Simulation summary

r2SCAN meta-GGA predicts that the (100) surface of CaCu2GeSe4 (I-42m, tetragonal) (slab thickness = 6.1 Å) has an E_vac − E_CBM of 3.71 eV. Measurements on La2O3 (P-3m1) find an electron affinity of 1.9 eV. GGA-PBEsol gives the (0001) surface of La2O3 (R-3c) (10.3 Å film) an E_vac − E_CBM of 0.85 eV. GGA-PBEsol predicts that the (11-20) surface of As3Cd2KMg2 (R-3m, rhombohedral) (slab thickness = 6.6 Å) has an E_vac − E_CBM of 3.87 eV. HSEsol predicts that an isolated sheet of Pt2S3Se (C2/m, monoclinic) (2 layers thick) has an E_vac − E_CBM of 4.58 eV. r2SCAN-L gives a V_Se^0 center (site 1 of 3) in a sheet of MoSSe3W (supercell of 36 atoms) (remark: doubtful) an E_vac − E_CBM of 4.50 eV. r2SCAN meta-GGA gives the (010) surface of Sn2Te5 (C2/m) (8.6 Å film) an E_vac − E_CBM of 4.08 eV. HISS gives the (100) surface of Br5K2Sb (C2, monoclinic) (slab thickness = 11.8 Å) an E_vac − E_CBM of 3.53 eV. HSE06 hybrid DFT predicts that the (11-20) surface of SrIrZnSn (R3m) (8.8 Å film) (remark: doubtful) has an E_vac − E_CBM of 3.66 eV. HSE06 hybrid DFT gives the (010) surface of Cu2MgSe3SiTe (Cm, monoclinic) (slab thickness = 8.2 Å) an E_vac − E_CBM of 3.59 eV. r2SCAN+rVV10 predicts that the (100) surface of Pb3SSe4Sn2 (I4/mmm, tetragonal) (slab thickness = 8.5 Å) has an E_vac − E_CBM of 3.54 eV. GGA-PBEsol gives the (110) surface of antifluorite CMg2 (slab thickness = 11.5 Å) an E_vac − E_CBM of 3.50 eV. r2SCAN meta-GGA gives the (11-20) surface of NbW2AlN4 (P3m1) (6.0 Å film) an E_vac − E_CBM of 3.54 eV. HSE06 hybrid DFT gives the (100) surface of CsRbPdSe2 (Imm2) (3.8 Å film) an E_vac − E_CBM of 2.69 eV. r2SCAN meta-GGA predicts that the (100) surface of Ba4SbTe2Cl (I4/mmm) (13.7 Å film) has an E_vac − E_CBM of 2.35 eV. r2SCAN+D4 predicts that the (0001) surface of Bi2S3 (R-3c, rhombohedral) (slab thickness = 12.4 Å) has an E_vac − E_CBM of 3.39 eV. HISS gives a (010) slab of Fe2O7P2 (roughly 12 Å in thickness, outermost Fe sites occupied by Co) (remark: doubtful: this k-mesh is coarse for a metal) an E_vac − E_CBM of 2.66 eV.